According to HSE06+D3(BJ), HfS2 (P-6m2) has a computed smallest direct gap of 1.755 eV and a median energy of the optical transitions of 6.323 eV. At the DD-r²SCANH level, Na2SiS3 (Cmc21) (in the unit cell of Ag2SiS3) shows a computed smallest direct gap of 5.302 eV.